Simulation summary

ScCu2AgGa2 [P-3m1, #164]
functional: r²SCAN
minimum Cu–Ga interatomic distance: 2.45 Å
minimum Cu–Ag interatomic distance: 2.83 Å
minimum Sc–Ga interatomic distance: 2.89 Å